formula  space group  theory  remark  result  measured
MgSeO3·6H2O  R3, #146  r2SCAN+rVV10  -  density 2.25 g/cm³; energy above competing phases 15 meV/atom; cohesive energy 3.76 eV/atom  density 2.09 g/cm³ (hexagonal, 298 K)
Ni10H  P4/m, #83  DFT-r2SCAN  -  largest atomic moment 0.84 μB; magnetisation 0.75 T; size of the spin polarisation at Fermi level 78 %; lead of parallel spins over the best other order 53 meV per magnetic atom  -
Al3PtNi  P3m1, #156  DFT-r2SCAN  -  density 7.52 g/cm³; energy above competing phases 13 meV/atom; cohesive energy 5.07 eV/atom; states at Fermi level 0.19 per eV per atom  -
ScYb2Si2  P4/mbm, #127  DFT-r2SCAN  -  shear modulus 55.9 GPa; Young's modulus 132 GPa  -
MoKrI3  P-31m, #162  r2SCAN+rVV10  -  energy of formation -0.29 eV per atom  -
ErMo2Al3Si  Fmm2  DFT-r2SCAN  4f levels left out  theoretical band gap 0.00 eV  -
SnRbIO6  P6322, #182  DFT-r2SCAN  -  density 4.60 g/cm³; energy above competing phases 38 meV/atom; cohesive energy 3.63 eV/atom  -
ZnFe3B2  C2/m, #12  DFT-r2SCAN  the magnetic order is undecided  net moment 0.00 μB per atom  -
Mn2Na3S4  C2/c, #15  DFT-r2SCAN  -  density 2.68 g/cm³; energy above competing phases 21 meV/atom; cohesive energy 3.58 eV/atom; states at Fermi level 0.12 per eV per atom  -
TlCsCl3  Fm-3m, #225  r2SCAN+rVV10  -  energy of formation -1.62 eV per atom  -
NaP2N3H2  P31m, #157  DFT-HSE06  -  theoretical band gap 5.76 eV  -
ZnNa6Se4  P63mc, #186  r2SCAN+rVV10  -  density 3.29 g/cm³; cohesive energy 2.95 eV/atom  -
MgMnB2O6  R-3, #148  r2SCAN+U  -  energy of formation -2.54 eV per atom  -
W2CuLi3O8  R-3m, #166  DFT-r2SCAN  -  net moment 0.00 μB per atom  -
NaSrSb  Pnma  r2SCAN+rVV10  -  net moment 0.00 μB per atom  -
double perovskite RuMgLa2O6  -  DFT-r2SCAN  -  volume 12.3 Å³ per atom  -
Mn4WSiB2  I4/mcm, #140  DFT-r2SCAN  -  volume 11.3 Å³ per atom  -
CoMnAs  P4/nmm, #129  DFT-PBE  -  largest atomic moment 3.12 μB; magnetisation 0.00 T; size of the spin polarisation at Fermi level 0.0 %; lead of parallel spins over the best other order -9.4 meV per magnetic atom  -
C2H2NI  Cm, #8  r2SCAN+D4  -  net moment 0.00 μB per atom  -
ThGeF8  Cm, #8  r2SCAN+rVV10  -  bulk modulus 34 GPa  -
SnZr4Lu2Sb2  I4/mmm, #139  DFT-r2SCAN  -  energy of formation -0.73 eV per atom  -
Ba2SiTe4  P21/m, #11  DFT-HSE06  -  theoretical band gap 1.77 eV  -
Fe2UB6  Immm, #71  DFT-r2SCAN  -  energy of formation -0.45 eV per atom  -
Ni2Mn2BaAs3  P-4m2, #115  DFT-r2SCAN  -  density 6.38 g/cm³; cohesive energy 3.91 eV/atom; states at Fermi level 0.362 per eV per atom  -